DFT results

Compound & Space group & Method & Electronic DOS at the Fermi energy [per eV per atom] \\
\hline
Y5GaS4 & I4/m & r2SCAN & 0.29 \\
Ag₂CoSe₆V₂ & #12 & r2SCAN & 0.040 \\
InNi₂Zr₂ & #127 & r2SCAN & 0.56 \\
B₁₀NiTh₂ & #55 & r2SCAN & 0.27 \\
Au₄InZn₂ & #166 & r2SCAN & 0.26 \\
YPd3Al9 & R32 & r2SCAN & 0.16 \\
Ag₉Ga₂Sn & #123 & r2SCAN & 0.31 \\
MgRh6Ga5 & Immm & r2SCAN & 0.15 \\
InMgSrY & #99 & r2SCAN & 0.51 \\
Ag₂Mg₉Sr & #141 & r2SCAN & 0.50 \\
FeScSi₂Zr & #12 & r2SCAN & 0.42 \\
RhScY & #11 & r2SCAN & 1.05 \\
Sr2Pt4GeSi3 & P-4m2 & r2SCAN & 0.41 \\
ordered Zr₂In₀.₅Ga₀.₅N & #187 & r2SCAN & 0.29 \\
VPt4Zn3 & P4/mmm & r2SCAN & 0.35 \\
Au₃CoSn₆ & #14 & r2SCAN & 0.41 \\
TaTe₄W & #8 & r2SCAN+rVV10 & 0.38 \\
ordered ScTe₀.₅S₀.₅ & #160 & r2SCAN & 0.12 \\
GeNi₇P₂Sb₂ & #139 & r2SCAN & 0.41 \\
AgO₁₄P₄Ru₂ & #2 & r2SCAN & 0.15 \\
BLaRu₂Sn₂ & #123 & r2SCAN & 0.37 \\
Au₃Mg₉Y & #12 & r2SCAN & 0.47 \\
Cu₂Pd₈Zr & #12 & r2SCAN & 0.40 \\
La₂Sn₂Sr & #127 & r2SCAN & 0.44 \\
BaCu8As4 & I4/m & r2SCAN & 0.29 \\
AuHfZn₁₁ & #12 & r2SCAN & 0.21 \\
TiZn6 & R-3m & r2SCAN & 0.48 \\
AlRuZr & #62 & r2SCAN & 0.56 \\
Ge₄MgPd₃Sr₂ & #115 & r2SCAN & 0.48 \\
Y5GeSe4 & I4/m & r2SCAN & 0.39 \\
PdRh₂Zn₉ & #123 & r2SCAN & 0.35 \\
Ca2NiB10 & Pbam & r2SCAN & 0.063 \\